DFT results

formula; case; functional; remark; result
HexSH adsorbed on hydroxylated anatase TiO2(001), with 4.7 terminal OH per nm²; coverage 0.78 per nm², intact; r²SCAN+rVV10; "not checked against measurements; the real surface's reconstruction is left out"; adsorption energy E_ads (negative = exothermic) -0.93 eV
non-crystalline In-Ga oxide of metal composition In:Ga = 1:2; "In atom (bonded to 5 O; to 6 O without the defect; 3.66 Å from the defect) at interstitial H (charge +1; as a hydroxyl; nearest metals Ga at 2.5 Å, In at 2.6 Å, In at 2.6 Å, In at 2.9 Å and In at 2.9 Å)"; r²SCAN; "not checked against measurements; a learned potential made the glass; includes a lasting rearrangement of the glass; without the cell's charged background, about 0.2 eV higher per unit of positive charge; with the core hole its sign may differ"; "In 1s BE shift (initial state only) vs. mean In BE of the defect-free film 0.29 eV; initial-state chemical shift of the In 1s XPS binding energy from the same atom's defect-free value -0.01 eV"